Q: What does DFT (PBEsol) give for the band of the O-H stretch of weakly hydrogen-bonded OH bonded to Si (the lower in wavenumber of 2 such; one mode per cell) at the reacting site before the step Zr-O-H* + HfCl4 → Zr-O-HfCl3* + HCl (earlier: ZrCl4 binds at O-H and loses Cl as HCl, then H2O replaces the grafted group's Cl with OH, releasing HCl (three times)) on α-cristobalite SiO2(101) with 4.9 single silanols per nm² (1.6 nm² cell) (remark: not checked against measurements)?
A: The infrared band strength per cell for out-of-plane polarisation is 14 km/mol.

Task: estimate the r2SCAN on r2SCAN+rVV10 geometries result for an F atom (bonded to W; F-W 1.83 Å) of intact adsorbed WF6 on AlN(0001), with three F for every four top Al atoms (coverage 1.00 per nm²) (remark: the slab has an unscreened polarization field; a bond of the surface opens; less sure, as electrons probably drifted into a level that the hole pulls down).
Answer: q_Bader(F) with the core hole (hole charge included) 0.08 e and Bader electron gain ΔN of the adsorbate in response to core ionization (overestimates the transferred charge) 0.25

Task: estimate the r2SCAN molecular dynamics result for one impact of a neutral 25 eV Ne atom on one-layer-thick 2D MoS2 (incident along the normal, on a line that passes 1.44 Å from S at the top and 1.89 Å from S at the top, slab at 0 K, depths below the host's highest atom, negative above it) (remark: one trajectory, not a mean).
Answer: potential energy gained by the system at time 0.8 fs 0.00 eV, potential energy gained by the system at time 5 fs 0.14 eV, potential energy gained by the system at time 9.3 fs 1.15 eV, potential energy gained by the system at time 13.7 fs 4.66 eV, potential energy gained by the system at time 16.6 fs 7.52 eV and potential energy gained by the system at time 18.7 fs 8.91 eV

Task: estimate the transition-state theory on ωB97M-V//r2SCAN+rVV10 with a CCSD(T) cluster correction result for the etch step (*Ge)2(*GeH)Ge(SH) + H2O(g) → (*Ge)2(*GeH)Ge(OH) + H2S(g) (H2O replacing SH) on Ge(100)-(2×1) with one SH and one H on each dimer, all SH on the same side of the dimer row (at a site where one Ge atom starts bonded to S at 2.26, Ge at 2.45, Ge at 2.46, Ge at 2.50 Å, 1.28 nm² cell) (remark: r2SCAN+rVV10 missed its lab check on barriers).
Answer: log10 of the reaction rate per free site (s⁻¹) from the gas at 1 Torr and 25 °C -15.7, log10 of the reaction rate per free site (s⁻¹) from the gas at 1 Torr and 250 °C -8.2, log10 of the reaction rate per free site (s⁻¹) from the gas at 1 Torr and 600 °C -4.1, log10 of the surface reaction rate constant in s⁻¹ at 25 °C, from the adsorbed state -11.4, log10 of the surface reaction rate constant in s⁻¹ at 250 °C, from the adsorbed state -1.5 and log10 of the surface reaction rate constant in s⁻¹ at 600 °C, from the adsorbed state 3.7